First-principles data

Crystal, Method, Energy relative to the starting structure [eV]
"Si: the Si(001) surface with 1 Al and 3 N added, structure 9f3c71", PBEsol, -4.65